- monoclinic zirconia (P21/c), fluorine substitutional on oxygen, charge 0, spin 1/2, on the O site with 3 Zr at a mean 2.09 Å, about C1 symmetry, nucleus: Zr with 6 O at 2.09 to 2.29 Å and 1 F at 2.22 Å, with the most spin: r2SCAN on HSE06 geometries (remark: not checked against measurements) quadrupole coupling eQVzz/h of ⁹¹Zr -23.1 MHz